Computed values

* substitutional F on the O site in amorphous In-Ga-O (In:Ga = 2:1), O site originally coordinated by two Ga (1.87, 1.92 Å) and one In (2.24 Å), Fermi level at the CBM, referenced to ½F2 and ½O2: DD-PBE0 (remark: a learned potential made the glass; not checked against measurements; one site in one model; may include the glass's own relaxation) formation energy (charge +1) -1.13 eV
* CCHCHC(ads) on Co(0001): rev-vdW-DF2 (remark: this method missed its lab check) formation energy (against CH4(g) and H2(g)) 4.59 eV
* substitutional F on the O site in amorphous Ga-Zn-O (Ga:Zn = 1:5), O site originally coordinated by two Ga (1.82, 1.84 Å) and one Zn (1.98 Å), Fermi level at the CBM, referenced to ½F2 and ½O2: DFT (r2SCAN) (remark: a learned potential made the glass; not checked against measurements; one site in one model; the ion has left its site, so it's more like an interstitial near a neutral vacancy) formation energy (charge -1) 0.34 eV
* CCHCHCH(C)O adsorbed on Ir(211): r²SCAN+rVV10//rev-vdW-DF2 (remark: the same calculation in rev-vdW-DF2 missed its lab check) formation energy (against CH4(g), H2O(g) and H2(g)) 5.25 eV
* CH3CCH2/C49-TiSi2(021) (Si-terminated, a < c < b): rev-vdW-DF2 (remark: this method missed its lab check) formation energy (against CH4(g) and H2(g)) 2.23 eV
* CHCHCHCHC adsorbed on Si-terminated ZrSi2(021) (axes c < a < b): r²SCAN+rVV10//rev-vdW-DF2 (remark: the same calculation in rev-vdW-DF2 missed its lab check) formation energy (against CH4(g) and H2(g)) 6.04 eV
* atomic N on Rh(111): RPBE//rev-vdW-DF2 (remark: the same calculation in rev-vdW-DF2 missed its lab check) formation energy (against NH3(g) and H2(g)) 0.77 eV
* Nb(CH3)3Cl adspecies on the Si termination of NbSi2(10-12): r²SCAN+rVV10//rev-vdW-DF2 (remark: the same calculation in rev-vdW-DF2 missed its lab check; some starts fell apart, so it may be short-lived) formation energy (against Nb(s), CH4(g), HCl(g) and H2(g)) 0.20 eV
* interstitial O in non-crystalline In-Ga oxide of metal ratio In:Ga = 3:1, Fermi level at the CBM, chemical potential set by ½O2, site forming a peroxide-type O–O dimer in the 0 charge state, one atom with bond lengths of 1.90 Å to Ga and 2.24 and 2.45 Å to In, the other 2.18 and 2.28 Å to In: HISS (remark: a learned potential made the glass; not checked against measurements, and a related check on crystals missed; a single hole may be bound too weakly; one site in one model) formation energy (charge -1) 0.51 eV
* O vacancy near the amorphous Al2O3/amorphous InGaZnO4 interface, distance to interface 2 = 2.5 Å, in a-InGaZnO4, neighbors 1 × Ga, 2 × In, 1 × Zn, E_F − E_VBM(a-InGaZnO4) = 0, μ from the O2 molecule: hybrid DFT (HSE06) (remark: one site in one model; not converged with the cell's size; not checked against measurements) formation energy (charge 0) 3.49 eV
* F on O's site in amorphous In-Ga-Zn oxide (In:Ga:Zn = 3:1:1), at an O site originally bonded to Ga at 1.85 Å, Ga at 1.95 Å, In at 2.16 Å, Fermi level at the conduction band minimum, against ½F2 and ½O2: HSE06 (relaxed in HSE06) (remark: a learned potential made the glass; not checked against measurements; one site in one model) formation energy (charge +1) -2.06 eV, formation energy (charge -1) 0.99 eV
* adsorbed CH2C(CH2)N on Ni/Si-terminated NiSi(111): optB88-vdW//rev-vdW-DF2 (remark: the same calculation in rev-vdW-DF2 missed its lab check; the surface itself rearranges) formation energy (against CH4(g), NH3(g) and H2(g)) 1.95 eV
* acac adsorbed on Ni(111), acac: acetylacetonate: r²SCAN+rVV10//rev-vdW-DF2 (remark: the same calculation in rev-vdW-DF2 missed its lab check) formation energy (against CH4(g), H2O(g) and H2(g)) 4.37 eV
* cyclo[C(CHCH)CHCHCHCHCH] adsorbed on Ru(0001): r²SCAN+rVV10//rev-vdW-DF2 (remark: the same calculation in rev-vdW-DF2 missed its lab check) formation energy (against CH4(g) and H2(g)) 6.28 eV
* adsorbed SiF on Si/Ti-terminated Ti5Si3(0001): r²SCAN+rVV10//rev-vdW-DF2 (remark: the same calculation in rev-vdW-DF2 missed its lab check; run without spin, with rev-vdW-DF2's change with spin added; the program warned about an electronic state) formation energy (against HF(g), SiH4(g) and H2(g)) -1.83 eV
* cyclo[CCHCHCHCHCH](ads) on Mo(321): r²SCAN+rVV10//rev-vdW-DF2 (remark: the same calculation in rev-vdW-DF2 missed its lab check) formation energy (against CH4(g) and H2(g)) 5.12 eV